First-principles data

Sc₂GeSe₄ [R3m], neutral Liᵢ center, 28-atom simulation cell, with respect to the elemental phases
functional: optB88-vdW
remark: doubtful: it includes the strain energy of another functional's geometry
E_f: -1.6 eV

Zr2PS2 [R-3m], I substituting for S, 1 in 14
functional: BEEF-vdW
DOS near E_F (about ±0.4 eV): 0.338 states/eV per atom

Ag₃PS₄ [Pmn2₁], Ga_Ag center (site 1 of 2), 1 out of 12
functional: HSE06 hybrid DFT
substitution energy: 0.3 eV

UIr2Si2 [P4/nmm], (100) surface, 4.1 Å film
functional: PBEsol+SOC
remark: not the ground state
DOS near E_F (about ±0.2 eV): 1.347 states/eV per atom
highest spin magnetic moment among all atomic sites: 1.347 Bohr magnetons
magnitude of the largest atomic orbital magnetic moment: 1.908 Bohr magnetons

VFe₄Au [F4̄3m], Nb_V center, 1 out of 4
functional: GGA-PBEsol
remark: doubtful
DOS near E_F (about ±0.4 eV): 0.760 states/eV per atom
spin polarisation near the Fermi level: -13.84 %
M_tot per cell: 24.61 Bohr magnetons
highest spin magnetic moment among all atomic sites: 1.849 Bohr magnetons

calcite-type TiBO₃, Mn_Ti center, 1 out of 8
functional: GGA-PBEsol
DOS near E_F (about ±0.4 eV): 0.440 states/eV per atom
spin polarisation near the Fermi level: 94.49 %
M_tot per cell: 11 Bohr magnetons
highest spin magnetic moment among all atomic sites: 4.201 Bohr magnetons

HfTiPt2Se8, Ga substituting for Pt (site 1 of 2) in a sheet, 1 in 4
functional: GGA-PBEsol
electron work function: 5.5 eV

MgNb2S4 [Pnnm], (100) surface, 8.6 Å film
functional: HISS
computed bandgap: 0.0 eV

CdIn₂GeAs₄(100) slab [I4̄2m], 15.1 Å thick film
functional: PBEsol+D3
electron work function: 3.8 eV

Ga₂NAs [Pmc2₁]
functional: DFT-LDA
DOS near E_F (about ±0.4 eV): 0.054 states/eV per atom

RhPt(101) slab [P4/nmm], 10.2 Å thick film
functional: GGA-PBEsol
surface energy γ: 2.4 J m⁻²

Sc₂NiAl₈ [P4/mmm], neutral Niᵢ center, cell size N_atoms = 44
functional: r2SCAN meta-GGA
DOS near E_F (about ±0.4 eV): 0.326 states/eV per atom

Nb5Te4 [I4/m], (101) surface, 13.7 Å film
functional: GGA-PBEsol
surface energy γ: 1.3 J m⁻²

PbSe [Immm]
functional: r²SCAN-L
computed bandgap: 0.7 eV
lab value: PbSe (Fm-3m): band gap 0.28 eV (300 K, direct)

TiCu₆GeSe₈ [I4̄m2], Te_Se center (next to 3 Cu and 1 Ti), 1 out of 16
functional: r²SCAN+SOC
DOS near E_F (about ±0.4 eV): 0.534 states/eV per atom

NiSeO₃(100) slab [Pnma], 11.7 Å thick film
functional: r2SCAN meta-GGA
remark: not the ground state
computed bandgap: 1.7 eV

Sr2Pt3AuGe4 [P-4m2], In substituting for Au, 1 in 4
functional: r2SCAN meta-GGA
cell parameter a: 4.455 angstrom
length of lattice vector c: 10.17 angstrom
⟨d⟩ from the doped site to its 4 NNs: 2.705 angstrom
relative change in mean atomic volume: 0.576 %

Ca₄Au₃Sb [I4/mmm], neutral Va_Au center (14-fold site), cell size N_atoms = 32
functional: r²SCAN+SOC
remark: doubtful
DOS near E_F (about ±0.4 eV): 0.429 states/eV per atom

YZr₂N₃(001) slab [I4/mmm], 7.0 Å thick film
functional: HSE06 hybrid DFT
remark: doubtful
electron work function: 2.3 eV

Pb₃SnTe₃S [Cm]
functional: r2SCAN meta-GGA
mean S–neighbor distance (6 nearest neighbors): 3.088 angstrom
mean Te–neighbor distance (6 nearest neighbors): 3.248 angstrom

HfTe₅, two-dimensional structure
functional: TASK
remark: doubtful
E_vac − E_VBM: 4.9 eV

In₃Al₂P₂N₂As [Pm]
functional: PET-OMAD-S (machine-learned potential)
ΔE_f: -0.2 eV per atom

SrRu2SiP [I4mm], Co substituting for Ru, 1 in 10
functional: HSE06 hybrid DFT
DOS near E_F (about ±0.4 eV): 0.300 states/eV per atom

BeTlCl₃(001) slab [C2/m], 10.5 Å thick film
functional: GGA-PBEsol
electron affinity (EA): 2.9 eV